Simulation summary

With HSE06, we obtain for near-interface V_O in a HfO2/SiO2/Si(110) heterostructure (1.2 Å into the amorphous SiO2 from interface 1, the upper (110) face of Si against SiO2, total charge 0, reaction: Si-Si + H2 → Si-H + H-Si) (remark: one path at one site in one model; not checked against measurements) a forward activation energy of 1.33 eV, a reverse barrier of 2.63 eV and a ΔE_rxn of -1.30 eV.

Calculations on O vacancy near the amorphous HfO2/amorphous In2O3 interface (5.4 Å into the amorphous HfO2 from interface 1, total charge +2, reaction: H in the O vacancy + H on a nearby anion → the vacancy + H2) with r²SCAN (remark: one path at one site in one model; may include a change elsewhere in the stack; not checked against measurements) yield a forward activation energy of 1.09 eV, a reverse barrier of 0.55 eV and a ΔE_rxn of 0.54 eV.

Calculations on host O atom near the interface of a-SiO2 on a-InGaZnO4 (model 2) (4.2 Å into the amorphous InGaZnO4 from interface 1, total charge +1, reaction: O-H → H on another O, sought towards the channel's middle) with HSE06 (remark: one path at one site in one model; an end point may not be fully relaxed; more than one step, with one saddle converged; not checked against measurements) yield a forward activation energy of 0.38 eV and a reverse barrier of 1.15 eV.

With r²SCAN, we obtain for regular network O atom close to the interface of amorphous Al2O3 on amorphous InGaZn4O7 (0.2 Å into the amorphous Al2O3 from interface 1, total charge +1, reaction: O-H → H on another O, sought towards the channel's middle) (remark: one path at one site in one model; the reactants have a lower arrangement; not checked against measurements) a forward activation energy of 0.87 eV and a ΔE_rxn of -0.38 eV.

With HISS, we obtain for a Si dangling bond (backed by two Si and one O) near the interface of Hf0.5Zr0.5O2/SiO2 on Si(001) (0.6 Å into the Si from interface 1, the upper (001) face of Si against SiO2, total charge 0, reaction: Si• + H2 → Si-H + H) (remark: one path at one site in one model; the released atom ends up bonded, not free; the same calculation in HSE06 missed its lab check) a forward activation energy of 1.01 eV, a reverse barrier of 0.86 eV and a ΔE_rxn of 0.16 eV.

With r²SCAN, we obtain for near-interfacial nitrogen vacancy in the Si2N2O/Si(001) system (0.2 Å into the Si from interface 1, total charge +1, reaction: the N vacancy + H2 → 2 H on its cations) (remark: one path at one site in one model; not checked against measurements) a forward activation energy of 1.07 eV, a reverse barrier of 2.45 eV and a ΔE_rxn of -1.38 eV.

With r²SCAN, we obtain for a Si dangling bond (backed by two C and one N) near the interface of nitrided SiO2 on 4H-SiC(11-20) (0.6 Å into the 4H-SiC from interface 1, total charge 0, reaction: Si• + HF → Si-F + H) (remark: one path at one site in one model; not checked against measurements) a forward activation energy of 0.73 eV.

Calculations on a regular Zn-O bond near the interface of amorphous HfO2 on amorphous InGa3Zn2O8 (0.3 Å into the amorphous HfO2 from interface 1, total charge 0, reaction: Zn-O + H2 → Zn-H + H-O) with HISS (remark: one path at one site in one model; the bonds that change differ from those named; an end point may not be fully relaxed; may include a change elsewhere in the stack; not checked against measurements) yield a forward activation energy of 0.12 eV.

Calculations on an O vacancy near the amorphous-Al2O3/bixbyite-In2O3(001) interface (1.2 Å into the amorphous Al2O3 from interface 1, total charge +2, reaction: H in the O vacancy + H on a nearby anion → the vacancy + H2) with HISS (remark: one path at one site in one model; the reactants have a lower arrangement; not checked against measurements) yield a forward activation energy of 0.82 eV and a ΔE_rxn of 0.27 eV.

With r²SCAN+rVV10, we obtain for regular network Zn-O bond near the interface of a-InGaZn4O7 with an a-HfO2 overlayer (1.9 Å into the amorphous InGaZn4O7 from interface 2, total charge 0, reaction: among the atoms of Zn-O + HF, a step that breaks Zn-O, Zn-F, O-Hf, Hf-O and O-H and forms Zn-F, O-Hf, O-H and Hf-O) (remark: one path at one site in one model; a more direct path may be much lower; may include a change elsewhere in the stack; an end point may not be fully relaxed; not checked against measurements) a forward activation energy of 1.23 eV and a reverse barrier of 0.83 eV.

With r²SCAN, we obtain for a normal Si-Si linkage near the interface of Si-lattice-matched strained Si0.75Ge0.25(001) with SiO2 (1.6 Å into the Si0.75Ge0.25 from interface 1, total charge +1, reaction: Si-H-Si → Si-Si + H on a nearby anion) (remark: one path at one site in one model; not checked against measurements) a forward activation energy of 1.41 eV.

Calculations on the Si dangling bond with one Ge, one O and one Si neighbour near the interface of HfO2/SiO2 on (001)-oriented Si0.75Ge0.25 strained to Si (0.6 Å into the Si0.75Ge0.25 from interface 1, the upper (001) face of Si0.75Ge0.25 against SiO2, total charge 0, reaction: Si-H + HCl → Si-Cl + H2) with HSE06 (remark: one path at one site in one model; not checked against measurements) yield a forward activation energy of 2.61 eV, a reverse barrier of 2.05 eV and a ΔE_rxn of 0.56 eV.

Calculations on a •Si≡O_3 centre near the Si(001)/SiO2 interface (model 3) (3.6 Å into the amorphous SiO2 from interface 2, total charge 0, reaction: Si• + H2 → Si-H + H) with LC-ωPBE (remark: one path at one site in one model; the same calculation in HSE06 missed its lab check) yield a forward activation energy of 0.52 eV, a reverse barrier of 0.27 eV and a ΔE_rxn of 0.25 eV.

Calculations on an N dangling bond (backed by three Ga) near the interface of Si3N4 on the polar faces of GaN (0.8 Å into the GaN from interface 2, the N face, (000-1), of GaN against Si3N4, total charge 0, reaction: N-H + H′2 → N-H′ + HH′) with RPBE (remark: one path at one site in one model; more than one step, with one saddle converged; not checked against measurements) yield a forward activation energy of 1.47 eV and a reverse barrier of 1.47 eV.

With r²SCAN, we obtain for O vacancy near the amorphous Al2O3/amorphous In3GaZn2O8 interface (2.1 Å into the amorphous Al2O3 from interface 2, total charge +2, reaction: H in the O vacancy + H on a nearby anion → the vacancy + H2) (remark: one path at one site in one model; the reactants have a lower arrangement; not checked against measurements) a forward activation energy of 0.70 eV and a ΔE_rxn of 0.10 eV.

Calculations on Si dangling bond back-bonded to two Si and one O near the Al2O3/Si(001) interface (0.6 Å into the Si from interface 1, the upper (001) face of Si against Al2O3, total charge 0, reaction: Si• + H2 → Si-H + H) with r²SCAN+rVV10 (remark: one path at one site in one model; the released atom ends up bonded, not free; may include a change elsewhere in the stack; the same calculation in HSE06 missed its lab check) yield a forward activation energy of 0.85 eV.